{"formula": "hexagonal ZrBr2", "sg": "P63/mmc", "case": "carriers: holes", "xc": "PBEsol, with the gap widened to HSE06's", "high-frequency dielectric constant with the band gap corrected to the HSE06 value": 9.1, "static dielectric constant ε0 with a scissor correction to the HSE06 gap": 9.2}
{"formula": "zinc-blende InP", "sg": "F-43m", "xc": "HSE06+D3", "net magnetization [μ_B/atom]": 0.0}
{"formula": "CsNbO2F2", "sg": "Amm2", "xc": "r²SCAN, for one domain at 0 K", "magnitude of the longitudinal piezoelectric coefficient d33 along c [pC/N]": 13.2}
{"formula": "cubic BSb", "xc": "HSEsol", "net magnetization [μ_B/atom]": 0.0}
{"formula": "tetragonal CuBe2BS4", "sg": "I-42m", "xc": "r²SCAN+rVV10", "theoretical dE_g/d ln V [eV]": -0.27, "hydrostatic pressure coefficient of Eg [meV per GPa]": 2.4, "theoretical derivative of the smallest direct bandgap with respect to ln V [eV]": 0.57}
{"formula": "T2-MgAl2C2", "sg": "P-3m1", "case": "(01-11) surface", "xc": "r2SCAN", "surface energy [J/m2]": 1.6}
{"formula": "tetragonal NiSi3P4", "sg": "I-42m", "xc": "r2SCAN", "modulus of rigidity (G) [GPa]": 70, "elastic modulus [GPa]": 176}
{"formula": "trigonal Al2SbTe", "sg": "P-3m1", "xc": "r²SCAN+rVV10", "formation energy [eV atom⁻¹]": -0.3}